SevenNet-l3i5 (machine-learned potential) predicts that Ta2NbIr in P42/mmc has an atomic volume of 17.4 A^3/atom.